{"formula": "interstitial C at the asymmetric 48.9° Σ51 (1 -4 0)/(-10 -2 7) grain boundary in bcc Mo", "case": "site ranked 104 of 123 by stability with a machine-learned interatomic potential (1 = most stable), 0.81 solute atoms/nm²", "xc": "r2SCAN", "shortest C-Mo distance [Å]": 1.96, "Bader charge of the C solute [e]": -1.53, "Voronoi volume of the C solute [Å³]": 9.6}